Simulation summary

Ti12C3ON2 (Cmm2) / HSE12s / volume 12 Å³/atom
ScYN2 (R3m), neutral N self-interstitial, calculated in a cell of 48 atoms / mBEEF / net spin moment of the cell 0.996 μB / largest spin moment on one atom 0.227 μB
TaGa2SbO8 (Cmmm), neutral vacancy on the Ga sublattice, calculated in a cell of 24 atoms / LDA / net spin moment of the cell 2.993 μB / largest spin moment on one atom 0.576 μB
Ge2Te3 (R-3m), free-standing 2D crystal, layer count 1 / rev-vdW-DF2 / cleavage energy 0.5 J/m2